Simulation summary

[r2SCAN+rVV10] rhombohedral Tl₄Tb₃YS₈ (R-3m) (remark: 4f levels left out): formation energy relative to the convex hull = 0.0 meV/atom, volumetric mass density = 6.58 g cm⁻³, formation enthalpy with spin-orbit coupling = -1.700 eV per atom